Simulation summary

TaMg₂N₃ (No. 12), electron carriers by HSE06 with spin–orbit coupling => maximum S²σ/τ at 300 K for abs(S) ≥ 100 μV/K 3.4 ×10¹⁰ W/(m K² s), maximum S²σ/τ at 600 K for abs(S) ≥ 100 μV/K 26 ×10¹⁰ W/(m K² s)
CdMgTe₂ (No. 31), p-type carriers by r²SCAN with spin–orbit coupling => maximum power factor divided by relaxation time at 300 K 6.0 ×10¹⁰ W/(m K² s), maximum power factor divided by relaxation time at 600 K 17 ×10¹⁰ W/(m K² s), maximum power factor divided by relaxation time at 900 K 28 ×10¹⁰ W/(m K² s)